Computed values

Compound  Symmetry  System  Functional  Result
V2CS  P63/mmc, hexagonal  -  MS-PBEl  density of electronic states g(E) within roughly 0.2 eV on either side of the Fermi level 0.645 states/eV per atom
MoNi2Cu  P4/mmm, tetragonal  -  LAK  density of electronic states g(E) within roughly 0.2 eV on either side of the Fermi level 0.695 states/eV per atom; mean carrier speed at the Fermi energy 3.787 10⁵ m/s
HfZr2N  Immm, orthorhombic  (001) biaxial strain, ε = +0.75%  TM  density of electronic states g(E) within roughly 0.2 eV on either side of the Fermi level 0.528 states/eV per atom; mean carrier speed at the Fermi energy 3.771 10⁵ m/s
BiRuO3  Pm-3m, cubic  -  BEEF-vdW  density of electronic states g(E) within roughly 0.2 eV on either side of the Fermi level 0.724 states/eV per atom; spin polarization near the Fermi level -56.22 %; highest spin moment of any atom 0.837 μ_B
Co7Al  Fm-3m, cubic  (001) biaxial strain, ε = +1.5%  AM05  density of electronic states g(E) within roughly 0.2 eV on either side of the Fermi level 1.452 states/eV per atom; spin polarization near the Fermi level -51.49 %; highest spin moment of any atom 1.372 μ_B; strain energy 3.442 meV per atom; average in-plane normal stress (+ tensile, − compressive) 3.248 GPa
Rh2CoRuAl4  R-3m, rhombohedral  -  HSE06 hybrid DFT  density of electronic states g(E) within roughly 0.2 eV on either side of the Fermi level 0.139 states/eV per atom
Ti2NiPt  Pmm2, orthorhombic  2 GPa  HSE06 hybrid DFT  density of electronic states g(E) within roughly 0.2 eV on either side of the Fermi level 0.574 states/eV per atom; mean carrier speed at the Fermi energy 3.525 10⁵ m/s
Ti4CoAu  P4/mmm, tetragonal  -  PBEsol+SOC  density of electronic states g(E) within roughly 0.2 eV on either side of the Fermi level 0.649 states/eV per atom; highest spin moment of any atom 0.536 μ_B; largest orbital moment magnitude on any atom 0.021 μ_B